Computed values

When a normal near-interface C-C bond in model 4 of the polar-face SiO<sub>2</sub>/4H-SiC stack (1.1 Å into the 4H-SiC from interface 1, the Si face, (0001), of 4H-SiC against SiO2, total charge 0, reaction: C-C + H2S → C-SH + H-C) is calculated with HSE06 hybrid DFT (remark: one path at one site in one model; an end point may not be fully relaxed; more than one step, with one saddle converged; the path dips below its end; not checked against measurements), the E<sub>TS</sub> − E<sub>FS</sub> is 1.76 eV.

We ran r2SCAN on r2SCAN+rVV10 geometries on a C atom (bonded to H, 2 C and Zr; one of 2 alike) of intact adsorbed ZrCp(NMe2)3 on hydroxylated m-ZrO<sub>2</sub>(-111) at a bridging OH coverage of 4.5 nm⁻² (coverage 0.75 × 10¹⁴ cm⁻²) (remark: partly dissociated, with a bond stretched by over 18%; a bond of the surface opens) and found that its C Bader charge (ground state) is -0.18 e, its C Bader charge (core-hole state, incl. hole charge) is -1.27 e and its screening electrons gained by the adsorbate with the core hole (Bader count, which overstates charge transfer) is 0.15.

We ran r2SCAN+rVV10 on H<sub>2</sub>O<sub>2</sub> on the bare platinum (111) surface (adsorbed without dissociation, 0.94/nm²) (remark: at best metastable, as a reacted form is lower in r2SCAN+rVV10) and found that its minimum O-Pt distance between adsorbate O and surface Pt is 2.28 Å, its largest change in O-H bond length on adsorption is 0.021 Å and its largest O-O bond length change, adsorbed minus free molecule is 0.002 Å.

When an F atom (bonded to C; F-C 1.32 Å; one of 2 alike) of intact adsorbed hexafluoroacetylacetone (enol) on pristine MgO (100) facet (coverage 0.71 × 10¹⁴ cm⁻²) is calculated with r2SCAN ΔSCF on r2SCAN+rVV10 geometries (remark: not checked against measurements; at best metastable, as a reacted form is lower; a bond of the surface opens), the core-level F 1s binding-energy shift (relative to F bonded to C in gaseous Hhfac, F-C 1.35 Å) is -1.34 eV, the initial-state part of the F 1s shift (relative to F bonded to C in gaseous Hhfac, F-C 1.35 Å) is -0.65 eV and the final-state (screening) part of the F 1s shift (relative to F bonded to C in gaseous Hhfac, F-C 1.35 Å) is -0.69 eV.

We ran r2SCAN+rVV10//rev-vdW-DF2 on the reaction cyclo[C(CH2CH3)(SiI3)CHCHCHCH]* → cyclo[C(CH2CH3)(SiI2)CHCHCHCH]* + I* on Ni/Si-terminated NiSi(010) (axes b < a < c) (remark: the same calculation in rev-vdW-DF2 missed its lab check; the surface itself rearranges; further bonds break past the saddle) and found that its activation energy (E<sub>a</sub>) relative to the adsorbed reactant state is 0.73 eV and its transition-state energy referenced to the vapor-phase reactant is -1.80 eV.

We ran HSE06 at r2SCAN's lattice on the C self-interstitial adjacent to a Si substitutional in carbon (space group Fd-3m) (charge +1, C1 but nearly Cs symmetry, local vibrational mode: the 3rd highest of 3, mostly of atoms other than the defect's C) and found that its harmonic frequency ω is 1473 cm-1.

We ran r2SCAN+rVV10 on the band of the C-H stretch of CH3 bonded to two Rh (the lower in wavenumber of 2 such; one mode per cell) at the reacting site after the step OMe* → O* + CH3* (earlier: OMe is adsorbed alone) on bare Rh(111) surface (simulation cell of 1.0 nm²) (remark: not checked against measurements; the product may have lower forms) and found that its infrared intensity I<sub>⊥</sub> (per cell, field perpendicular to the surface plane) is 1.4 km/mol.

We ran LAK on r2SCAN geometries on I-doped InGaZnO<sub>4</sub> (R3m, 1.56% of O sites, 7.7×10²⁰ cm⁻³) (Ga–Zn layer-segregated crystal, periodically repeated neutral dopant, site next to 1 Ga and 3 Zn, fixed undoped r2SCAN cell, no spin–orbit coupling) (remark: the same calculation in HSE06 missed its lab check) and found that its Fermi level position with respect to the valence band edge (E<sub>F</sub> − E<sub>v</sub>) is 2.992 eV, its absorption-edge blueshift is 1.023 eV, its m*<sub>opt</sub> (electrons) is 0.384 m0 and its Drude plasma frequency is 1.66 eV.

We ran HSE06 hybrid DFT on C substituting for N adjacent to C substituting for N in sinoite (disilicon dinitride oxide) (charge -1, spin 1/2, about C1 symmetry, nucleus: N with 3 Si at 1.71 to 1.75 Å, 5.53 Å from the atom with the most spin) and found that its ¹⁴N A-tensor eigenvalue of smallest magnitude is 4.27 MHz, its intermediate-magnitude principal value of the ¹⁴N hyperfine tensor is 4.31 MHz, its largest-magnitude principal value of the ¹⁴N hyperfine tensor is 6.19 MHz and its core polarisation term of the ¹⁴N isotropic HFCC is -0.48 MHz.

When Y-vacancy-assisted migration of Y-site Mg in cubic yttria (path: the lowest for long-range travel, charge -4) is calculated with HSE06 hybrid DFT (remark: the pair may not be bound; not checked against measurements), the E<sub>mig</sub> is 2.47 eV.

We ran transition-state theory on HSE06-D3(BJ)//r2SCAN+rVV10 with a ωB97M-V cluster correction on the etch step Br2(g) → Br (held as an anion, near the surface but with no covalent bond to it) + Br (on the site's own Si and its neighbour Si), with the surface's Si-Si (the named bond) parted (the first reaction of Br2 near the Si-Si chain bond of (*Si)(*SiH)SiBr2; once the site has reacted with 1 HBr) on Si(110):H (1 H per top Si) (in-plane cell area of 1.25 nm²) (remark: r2SCAN+rVV10 missed its lab check on barriers; another bond may react more easily) and found that its log10 of the reaction rate per free site in s⁻¹ from the gas phase at 1 Torr and 25 °C is -9.3, its log10 of the reaction rate per free site in s⁻¹ from the gas phase at 1 Torr and 250 °C is -4.4, its log10 of the reaction rate per free site in s⁻¹ from the gas phase at 1 Torr and 600 °C is -1.6, its decadic logarithm of the barrier-crossing rate constant in s⁻¹ from the adsorbed state at 25 °C is -3.6, its decadic logarithm of the barrier-crossing rate constant in s⁻¹ from the adsorbed state at 250 °C is 3.3 and its decadic logarithm of the barrier-crossing rate constant in s⁻¹ from the adsorbed state at 600 °C is 6.9.

When the band of the N-H stretch of hydrogen-bonded NH2 bonded to Ga (one mode per cell) at the reacting site after the step N-H* + SiMe3(NMe2) → N-SiMe3* + HNMe2 on GaN(10-10) surface with each top-layer Ga capped by one NH<sub>2</sub> and each top-layer N by one H (simulation cell of 1.0 nm²) is calculated with r2SCAN+rVV10 (remark: the product may have lower forms), the harmonic frequency ω is 3389 cm-1 and the ω<sub>harm</sub> (D in place of H) is 2458 cm-1.

When a cluster of 2 cobalt atoms on the (101) face of α-cristobalite SiO<sub>2</sub> bearing 4.9 NH<sub>2</sub> groups per square nanometer (most stable configuration found, no reaction with the surface) is calculated with rev-vdW-DF2 (remark: the same calculation in r2SCAN+rVV10 missed its lab check; rests on an intact structure that is metastable against reacting with the surface; the surface is metastable, as it has a lower form), the average adatom–adatom binding energy per atom of the cluster, isolated-adatom reference (positive = attractive) is 0.29 eV, the energy to remove one atom from the cluster as an isolated adatom is 0.58 eV, the per-atom energy with the bulk metal as zero is 3.04 eV and the cluster binding energy per atom with respect to atoms in vacuum (> 0 if bound) is 2.13 eV.

When the reaction In-O + HF → In-F + H-O of one molecule with one In-O bond in vitreous InGaZnO<sub>4</sub> (one 2.15 Å bond picked as representative, attacked In with 5 O and leaving O with 1 Ga + 1 Zn + 2 In at 105°/106°/120° to the bond) is calculated with rev-vdW-DF2 on r2SCAN+rVV10 geometries (remark: the same calculation in r2SCAN+rVV10 missed its lab check on reaction energies; a learned potential made the glass; other bonds change too; the search is unsure in glasses with a metal; the molecule falls apart with no barrier; the attacked bond doesn't fully break), the E(product) − E(empty glass) − E(free molecule) is 0.27 eV.

We ran r2SCAN+rVV10 on Na/Ta co-doped BaTiO<sub>3</sub> perovskite (1 Na replacing Ba and 1 Ta replacing Ti per 8 f.u.) (one quasi-random structure, cell and atomic positions fully optimized) (remark: not checked against measurements) and found that its energy with respect to 0.875 BaTiO<sub>3</sub> + 0.125 NaTaO<sub>3</sub> in their perovskite phases is 56.0 meV per formula unit.

When the dissociation of adsorbed N<sub>2</sub>H<sub>4</sub> into 2 adsorbed NH<sub>2</sub> on Mo(110) with 2.9 preadsorbed (CH<sub>3</sub>)<sub>3</sub>CN per nm² (A = 1.75 nm²) is calculated with RPBE//rev-vdW-DF2 (remark: any barrier to entering the layer is left out), the transition-state energy referenced to the vapor-phase reactant is 0.43 eV.

We ran G0W0@ωB97X-D3(BJ)//ωB97X-D3(BJ) on gaseous SiCl2I (name: dichloroiodosilyl radical) (remark: not checked against measurements) and found that its ionization energy of occupied level 13, counted from the highest, degenerate levels grouped is 17.4 eV, its ionization energy of occupied level 14, counted from the highest, degenerate levels grouped is 21.9 eV, its ionization energy of occupied level 15, counted from the highest, degenerate levels grouped is 25.5 eV and its ionization energy of occupied level 16, counted from the highest, degenerate levels grouped is 26.3 eV.

We ran HSE06 (relaxed in HSE06) on fluorine substituting for oxygen in amorphous gallium zinc oxide with Ga:Zn = 5:1 (O site, d(Ga–O) = 1.84, 1.92, 1.96 Å in the defect-free cell) (remark: a learned potential made the glass; not checked against measurements; one site in one model) and found that its Fermi level, counted upwards from the conduction band minimum, at which the ion takes two electrons and parts into a neutral O vacancy and a distant ion (charge +1) is 0.25 eV.

We ran HSE06 hybrid DFT on Si-vacancy-assisted migration of Si-site S in 3C-silicon carbide (space group F-43m) (path: the lowest for long-range travel, charge +1) (remark: not checked against measurements) and found that its E<sub>mig</sub> is 6.16 eV, its activation volume for migration (positive when the barrier increases with pressure) is 7.6 Å³, its rate of change of the diffusion barrier with equibiaxial tensile strain in the (001) plane, lowest value over orientations is -288 meV/%, its biaxial strain sensitivity of the activation energy for migration, (001) plane, tension positive, signed maximum over orientations is 132 meV/%, its lower limit over orientations of the slope of hopping barrier versus tensile strain, uniaxial loading along [110] is -178 meV/% and its max. dE_m/dε over orientations (uniaxial stress ∥ [110], tensile ε > 0) is 141 meV/%.

When dissolved K in Ti2N (space group P42/mnm) (rich limits set by the pure elements or spontaneous vacancies, ignoring other compounds) is calculated with r2SCAN meta-GGA (remark: this method missed its lab check; this route is in doubt), the Q (V_Ti mechanism, equilibrium, Ti-rich, from the most stable site) is 5.47 eV and the equilibrium activation energy for diffusion by the Ti vacancy mechanism, relative to its most stable site (N-rich limit) is 3.27 eV.

When an O atom (bonded to 2 In and 1 Zn; to 2 In and 2 Zn without the defect; 3.00 Å from the defect) at interstitial H (charge -1; as H on metal; nearest metals Zn at 1.7 Å, In at 1.9 Å, Zn at 2.8 Å, Zn at 3.0 Å and Zn at 3.4 Å) in In-Zn-O in the amorphous phase (In:Zn at. ratio 2:1) is calculated with LAK on r2SCAN geometries (remark: such values missed their lab check; a learned potential made the glass; usually not the lowest form at this charge; includes a lasting rearrangement of the glass), the ¹⁷O quadrupolar coupling constant C_Q is 2.58 MHz.

We ran ωB97X-D3(BJ) on the gas-phase ligand exchange BBr3 + Al(N(CH3)2)3 → BBr2N(CH3)2 + Al(N(CH3)2)2Br and found that its B-N distance (new bond, first product) is 1.39 Å, its BO_Mayer(B–N) of the new bond in product 1 is 1.54, its partial atomic charge (Hirshfeld) on B in product 1 is 0.12 e, its newly formed Al–Br bond distance in product 2 is 2.26 Å, its Mayer bond order of the second product's new aluminum–bromine bond is 1.12 and its partial atomic charge of aluminum in the second product (Hirshfeld method) is 0.54 e.

We ran r2SCAN+rVV10 on interstitial Na in zinc-blende CdTe (space group F-43m) and found that its Bader charge of the Na atom in charge state +1 is 0.83 e.

When an antiparallel bilayer of GaSe-type AlSe on GaSe sliding from AbbA BaaB to AbbA CbbC stacking (stacking listed bottom to top, anions in uppercase, layers strained to a common in-plane lattice constant) is calculated with DFT-LDA (remark: not checked against measurements; the LDA lacks long-range dispersion), the interlayer binding energy (in AbbA BaaB stacking) is 8.50 meV/Å².

We ran RPBE//rev-vdW-DF2 on the CH<sub>3</sub>CH(CH<sub>3</sub>)OH* → CH<sub>3</sub>CH(CH<sub>2</sub>)OH* + H* step on ruthenium(0001) carrying 1.9 preadsorbed 1,3-cyclohexadiene (chd) molecules per nm² (1.59 nm² cell, chd: 1,3-cyclohexadiene) (remark: any barrier to entering the layer is left out) and found that its transition-state energy referenced to the vapor-phase reactant is 1.37 eV.

We ran LAK on r2SCAN geometries on an O atom (bonded to 3 In and 1 Ga; to 3 In without the defect; 3.63 Å from the defect) at two interstitial H from a split H2 (charge 0; as one H on metal and a hydroxyl; the metals nearest to either H are In at 1.8 Å, Ga at 2.6 Å, In at 2.7 Å, In at 2.7 Å and In at 2.8 Å) in In-Ga-O in the amorphous phase (In:Ga at. ratio 2:1) (remark: such values missed their lab check; a learned potential made the glass) and found that its ¹⁷O quadrupolar coupling constant C_Q is 2.99 MHz.

When an O atom (bonded to 1 In and 3 Zn at 1.95 to 2.09 Å) in amorphous In-Ga-Zn oxide (In:Ga:Zn = 5:1:6) (defect-free, quenched sample 7) is calculated with r2SCAN meta-GGA (remark: such values missed their lab check; a learned potential made the glass), the ¹⁷O quadrupolar coupling constant C_Q is 1.78 MHz and the asymmetry parameter η of the electric field gradient tensor is 0.88.

We ran HSE06 on r2SCAN geometries on Zn_Ga at the Ga core of the Lomer edge dislocation in gallium phosphide (space group F-43m) (Burgers vector 1/2⟨110⟩, line along ⟨110⟩, glide plane (001), core structure: 5/7 ring, one defect per 15.4 Å of line) (remark: the same calculation in r2SCAN missed its lab check in Si; may be much too strong, as the cell's other dislocations add to the shear; includes the potential of a charged line, which depends on the cell; the crystal between the cell's cores is strongly sheared) and found that its E<sub>b</sub> to the dislocation (q = -1, E<sub>b</sub> > 0 attractive) is 0.07 eV.

When Os diffusing by the vacancy mechanism in Ta<sub>2</sub>AlC (space group P6<sub>3</sub>/mmc) (replacing aluminum, with an aluminum-site vacancy as its partner) is calculated with PBEsol on r2SCAN geometries (remark: the same calculation in r2SCAN missed its lab check), the activation energy of diffusion at a fixed vacancy concentration is 1.08 eV.

We ran PBEsol on HSE06 geometries on F substituting for O adjacent to Ba substituting for Hf in baddeleyite-type hafnia (charge 0, spin 1/2, on the O site with 3 Hf at a mean 2.08 Å, about C1 symmetry, nucleus: Ba with 1 F at 2.40 Å and 7 O at 2.40 to 3.25 Å, part of the defect, 4.43 Å from the atom with the most spin) (remark: this charge is never the stable one; the isotropic part lacks core polarization) and found that its isotropic ¹³⁷Ba hyperfine coupling a is 75.8 MHz and its anisotropic ¹³⁷Ba hyperfine parameter b (A∥ = a + 2b) is 33.0 MHz.

We ran HSE06 on r2SCAN geometries on an O atom (bonded to 3 Ga at 1.84 to 1.89 Å) in In-Ga-O in the amorphous phase (In:Ga at. ratio 1:2) (undefected host, quenched structure no. 3) (remark: such values missed their lab check; a learned potential made the glass) and found that its ¹⁷O quadrupolar coupling constant C_Q is 6.66 MHz.

When one impact of a neutral 50 eV Ar atom on (0001) surface of β-Si<sub>3</sub>N<sub>4</sub> bearing 6.0 Si-H and 6.0 NH per nm² (normal impact, in-plane distance from the aim point 0.10 Å for H (height 0.6 Å) and 0.53 Å for N (depth 0.2 Å), sample at 0 K, depths referenced to the topmost host atom, negative outward) is calculated with r2SCAN molecular dynamics (remark: one trajectory, not a mean), the nearest-neighbor distance d<sub>NN</sub> of the projectile at 24.1 fs is 1.75 Å, the nearest-neighbor distance d<sub>NN</sub> of the projectile at 31.8 fs is 2.01 Å, the nearest-neighbor distance d<sub>NN</sub> of the projectile at 97.2 fs is 2.48 Å, the nearest-neighbor distance d<sub>NN</sub> of the projectile at 151.9 fs is 2.35 Å, the nearest-neighbor distance d<sub>NN</sub> of the projectile at 185.1 fs is 2.45 Å and the nearest-neighbor distance d<sub>NN</sub> of the projectile at 232.1 fs is 3.24 Å.